Calculated properties

formula  case  functional  remark  log10 of the net rate per site in s⁻¹, ignoring competing reactions (150 °C)  log10 of the net rate per site in s⁻¹, ignoring competing reactions (250 °C)  log10 of the net rate per site in s⁻¹, ignoring competing reactions (350 °C)  log10 of the net rate per site in s⁻¹, ignoring competing reactions (450 °C)
a-HfO2 slab with 6.7 surface OH per nm²  reaction Ge2H6 → GeH2(GeH3)* + H*, supercell area 1.19 nm², p_gas = 10 Pa  transition-state theory on HSE06-D3(BJ)//r2SCAN+rVV10  r2SCAN+rVV10 missed its lab check on sticking probabilities; one patch of a glass that a learned potential made; other bonds change too; the product can fall back, so it assumes a further step that takes 1 s; the product is barely a minimum; with estimated vibrations  -21.4  -19.8  -18.7  -18.0